a-InGaZnO₄, O atom (neighbours Ga at 1.92 Å (which has 6 O), In at 2.10 Å (6 O), In at 2.12 Å (6 O)), quenched sample no. 6, free of defects, convolved with a 1 eV broadening function, energies calibrated on the observed peak of ZnO / LAK with a full core hole on r2SCAN geometries (remark: such values missed their lab check; a learned potential made the glass) / O K-edge absorption onset at a cross section of 0.25 Mb 531.73 eV / O K-edge XAS intensity-weighted average energy (IWAE, 528–548 eV) 538.42 eV / oxygen K-edge absorption peak energy (1st of 2 peaks) 533.6 eV / O K-edge absorption peak energy (2nd of 2 peaks) 538.5 eV